At the r2SCAN level, a tetragonal MnRh4Sn6(130) slab (I-42m) shows a surface formation energy of 1.2 J/m2. According to r2SCAN, the (110) surface of V8Co (I4/mmm) has a surface formation energy of 2.6 J/m2. At the r²SCAN+rVV10 level, a monoclinic SrSi7N10(001) slab (Pc) (remark: may be polar) shows a surface formation energy of 2.6 J/m2. At the r2SCAN level, a monoclinic Y3C2(131) slab (C2/m) shows a surface formation energy of 1.0 J/m2. According to r2SCAN, a hexagonal YGaO3(21-30) slab (P6_3cm) has a surface formation energy of 1.0 J/m2. At the r2SCAN level, a hexagonal LiCuGe(11-22) slab (P-6m2) shows a surface formation energy of 0.8 J/m2. At the r2SCAN level, a cubic Sc4Pt7Ge6(110) slab (Im-3m) shows a surface formation energy of 1.4 J/m2. According to r²SCAN+rVV10, a monoclinic NaTlS3(111) slab (Cm) has a surface formation energy of 0.3 J/m2. According to r²SCAN+rVV10, the (21-30) surface of Cs3OBr (P63/mmc) (remark: perhaps lowered by a distortion) has a surface formation energy of 0.2 J/m2. According to r2SCAN, a (001)-oriented surface of breyite (calcium metasilicate) has a surface formation energy of 0.5 J/m2. At the r2SCAN level, a rhombohedral MnCo3Si4(2-1-13) slab (R3) shows a surface formation energy of 2.1 J/m2. At the r2SCAN level, the (111) surface of Y2MgSe4 (Fd-3m) (remark: perhaps lowered by a distortion) shows a surface formation energy of 0.7 J/m2.